First-principles data

monoclinic-phase (P21/c) ZrO2 (001) capacitor with shorted Ta-terminated TaN(111) top and bottom electrodes, 8 cation planes thick, clamped to the polar phase's lattice, twofold axis a along the polar phase's long axis, rock-salt TaN strained to fit the film, abrupt single-domain model
functional: PBEsol on r²SCAN+rVV10 geometries
remark: not checked against measurements; a band edge may be pinned at the Fermi level; an electrode reconstructed in the reference capacitor
energy relative to the polar capacitor attributable to the two interfaces plus the field: 0.10 J/m^2